- Ge2Si13As [P1], middle pair: PBEsol (remark: doubtful) pair interaction energy E_int (negative values indicate attraction) -0.004 eV
- CsLaSTe [R3m], neutral V_Te, 28-atom cell, from the pure elements: PBEsol energy of formation 3.65 eV